DFT results

formula; symmetry; method; result
BiInS2; P2_1/m; DFT (r2SCAN); "calculated density 5.97 g/cm³; energy relative to competing phases 19 meV per atom; cohesive energy E_c 3.20 eV/atom"
Al2SiTe; I-42d; r2SCAN+rVV10; "calculated density 3.32 g/cm³; energy relative to competing phases 41 meV per atom; cohesive energy E_c 3.88 eV/atom"
LaRh2Ge2; I4/mmm; DFT (r2SCAN); "calculated density 8.71 g/cm³; energy relative to competing phases -48 meV per atom; cohesive energy E_c 5.48 eV/atom; N(E_F) 0.49 per eV per atom"
UHSe; P-6m2; DFT (r2SCAN); "calculated density 9.68 g/cm³; energy relative to competing phases -92 meV per atom; cohesive energy E_c 4.69 eV/atom"
Zr3Sn; Pm-3m; DFT (r2SCAN); "calculated density 7.30 g/cm³; energy relative to competing phases 30 meV per atom; cohesive energy E_c 5.46 eV/atom; N(E_F) 0.98 per eV per atom"
Th2Rh2Hg; P4/mbm; rev-vdW-DF2; "calculated density 12.87 g/cm³; energy relative to competing phases -5 meV per atom; N(E_F) 0.63 per eV per atom"
NiSnF6; R-3; r2SCAN+U; "calculated density 4.67 g/cm³; energy relative to competing phases -72 meV per atom"
ZnTa2O6; P42/mnm; DFT (r2SCAN); "calculated density 8.42 g/cm³; energy relative to competing phases 7 meV per atom; cohesive energy E_c 6.61 eV/atom"